Calculated properties

1. Eu2YTaO7 (space group Cmcm): r²SCAN E_hull 34 meV per atom, cohesive energy 6.68 eV/atom, density ρ 7.61 g/cm3, energy of formation including the spin-orbit interaction -3.393 eV/atom
2. Y2Co2Ag (space group P4/mbm): r²SCAN mean Bader charge on yttrium atoms 1.57 e, mean Bader charge on cobalt atoms -1.09 e, mean Bader charge on silver atoms -0.95 e
3. C8H2O4F4·2H2O (space group P21/c): r2SCAN+rVV10 shortest H–O distance 0.97 angstrom, shortest C–O distance 1.23 angstrom, shortest C–F distance 1.33 angstrom, C–C nearest-neighbor distance 1.38 angstrom
4. CsPH2Cl8 (space group P-1): r2SCAN+rVV10 shortest H–Cl distance 1.30 angstrom, shortest P–Cl distance 2.15 angstrom, shortest Cs–Cl distance 3.55 angstrom